Simulation summary

With HISS, we obtain for the (100) surface of Rb2AgBiCl6 in I4/m (7.3 Å film) a calculated band gap of 4.48 eV.
With PBEsol+SOC, we obtain for Ta_Mg in rock-salt MgSe (1 in 27) a net spin moment of the cell of 2.936 μB, a largest spin moment on one atom of 1.526 μB and a largest orbital moment on one atom, in size of 0.311 μB.